Crystal  Symmetry  System  Theory  Remark  Result
Ir  Fm-3m  solute element Cu at the (111)-oriented free surface, unreconstructed, with the B step (close-packed, with a triangular microfacet), on the vicinal (332) surface with terraces 12.5 Å wide, one Cu per 8.1 Å of step, with Cu in place of a step-edge Ir atom  DFT-PBEsol  -  height relative to the unrelaxed step edge -0.10 angstrom; lateral position relative to the bulk-terminated step edge (lower-terrace side positive) -0.14 angstrom; d_min(Cu-Ir) 2.58 angstrom
reaction ZrCl4* + H* → ZrCl3* + HCl* on Al-terminated D023-ZrAl3(110)  -  -  rev-vdW-DF2  this method puts whole depositions too far uphill  reaction energy with each species adsorbed separately 2.32 eV